According to DFT-HSE06, Zn4TeSe3 (P-43m, no. 215) (remark: doubtful: it includes the strain energy of another functional's geometry) has an energy of mixing from ZnTe and ZnSe in the F-43m structure of 18.73 meV/atom.

At the DFT-HSE06 level, Zn4Te3Se (P-43m) (remark: doubtful: it includes the strain energy of another functional's geometry) shows an energy of mixing from ZnTe and ZnSe in the F-43m structure of 17.13 meV/atom.